A gain peak (mostly the O-H stretch of OH bonded to Si) in the infrared difference spectrum (after less before, reacting groups only, field normal to the surface, 20 cm-1 line width) of the step Si-O-H* + HfCl4 → Si-O-HfCl3* + HCl (earlier: SiCl4 binds at O-H and loses Cl as HCl, then H2O replaces the grafted group's Cl with OH, releasing HCl (three times)) on α-cristobalite SiO2(101) with 4.9 single silanols per nm² (1.6 nm² cell) was studied in r2SCAN+rVV10 (remark: not checked against measurements; the product may have lower forms), where its per-cell gain in infrared absorption intensity, given as that of one equally tall line equals 2.7 km/mol.
Within r2SCAN+rVV10, a gain peak (mostly the symmetric C-H stretch of CH2 bonded to C and Zn) in the infrared difference spectrum (after less before, reacting groups only, field normal to the surface, 20 cm-1 line width) of the step O-H* + ZnEt2 → O-ZnEt* + C2H6 on a-InGaZnO4 (6.9 OH/nm²) (1.2 nm² surface cell) (remark: not checked against measurements; one small patch, and a learned potential made the glass; noisy force constants; the product may have lower forms) is found to have a per-cell gain in infrared absorption intensity, given as that of one equally tall line of 11 km/mol.
Within r2SCAN+rVV10, a gain peak (mostly the antisymmetric C-H stretch of CH3 bonded to N; the highest in wavenumber of 3 such) in the infrared difference spectrum (after less before, reacting groups only, field normal to the surface, 20 cm-1 line width) of the step Hf(NMe2)4 → Hf(NMe2)3* + NMe2* on bare GaN(10-10) (1.0 nm² cell) (remark: not checked against measurements; the product may have lower forms) is found to have a per-cell gain in infrared absorption intensity, given as that of one equally tall line of 19 km/mol.
Within r2SCAN+rVV10, a gain peak (mostly the Ge-H stretch of GeH bonded to two Ge and two Si) in the infrared difference spectrum (after less before, reacting groups only, field normal to the surface, 20 cm-1 line width) of the step GeH3* → GeH* + H2(g) (at two bonded surface atoms (Ge-GeH3 and Ge-H)) on otherwise H-covered Si(110) (1.3 nm² cell) (remark: not checked against measurements; the product may have lower forms) is found to have a per-cell gain in infrared absorption intensity, given as that of one equally tall line of 5.3 km/mol.
A gain peak (mostly the antisymmetric deformation of CH3 bonded to In and Mo) in the infrared difference spectrum (after less before, reacting groups only, field normal to the surface, 20 cm-1 line width) of the step InMe3 → InMe2* + Me* on bare Mo(110) surface (1.1 nm² surface cell) was studied in r2SCAN+rVV10 (remark: not checked against measurements; the product may have lower forms), where its per-cell gain in infrared absorption intensity, given as that of one equally tall line equals 4.1 km/mol.
A gain peak (mostly the O-H stretch of hydrogen-bonded OH bonded to two Zr; the lower in wavenumber of 2 such) in the infrared difference spectrum (after less before, reacting groups only, field normal to the surface, 20 cm-1 line width) of the step O-H* + SiMe3(NMe2) → O-SiMe3* + HNMe2 on hydroxylated monoclinic ZrO2(001), with 7.5 bridging OH per nm² (1.1 nm² cell) was studied in r2SCAN+rVV10 (remark: not checked against measurements; the product may have lower forms), where its per-cell gain in infrared absorption intensity, given as that of one equally tall line equals 4.3 km/mol.
A gain peak (mostly the antisymmetric deformation of CH3 bonded to Si) in the infrared difference spectrum (after less before, reacting groups only, field normal to the surface, 20 cm-1 line width) of the step SiHMe3 → SiMe3* + H* on bare Ir(111) (1.0 nm² cell) was studied in r2SCAN+rVV10 (remark: not checked against measurements; the product may have lower forms), where its per-cell gain in infrared absorption intensity, given as that of one equally tall line equals 3.1 km/mol.
A gain peak (mostly the O-H stretch of weakly hydrogen-bonded OH bonded to Al) in the infrared difference spectrum (after less before, reacting groups only, field normal to the surface, 20 cm-1 line width) of the step O-H* + HfCl4 → O-HfCl3* + HCl on hydroxylated (1-102) face of α-Al2O3 with 4.1 singly coordinated and 4.1 multiply coordinated OH groups per nm² (1.2 nm² surface cell) was studied in r2SCAN+rVV10 (remark: not checked against measurements; the product may have lower forms), where its per-cell gain in infrared absorption intensity, given as that of one equally tall line equals 8.4 km/mol.